Simulation summary

| compound | symmetry | method | correction by diffusion Monte Carlo to the cohesive energy [eV per atom] |
|---|---|---|---|
| bridgmanite (magnesium metasilicate) | - | diffusion Monte Carlo on cohesion (with LDA's fixed nodes, against r2SCAN) | -0.01 |
| Cs7(CN)Br6 | No. 1 | diffusion Monte Carlo on cohesion (with LDA's fixed nodes, against r2SCAN) | 0.09 |
| AlSiCN | Pna21 | diffusion Monte Carlo on cohesion (with LDA's fixed nodes, against r2SCAN) | 0.04 |
| Cs3BI6 | No. 143 | diffusion Monte Carlo on cohesion (with LDA's fixed nodes, against r2SCAN) | 0.09 |
| SiTe2 (silicon ditelluride) | No. 72 | diffusion Monte Carlo on cohesion (with LDA's fixed nodes, against r2SCAN) | 0.13 |
| SrSi2 (strontium disilicide) | No. 186 | diffusion Monte Carlo on cohesion (with LDA's fixed nodes, against r2SCAN+rVV10) | -0.28 |
| SbPO4 (antimony orthophosphate) | No. 129 | diffusion Monte Carlo on cohesion (with LDA's fixed nodes, against r2SCAN+rVV10) | -0.13 |
| NaSbN2 | No. 122 | diffusion Monte Carlo on cohesion (with LDA's fixed nodes, against r2SCAN) | 0.14 |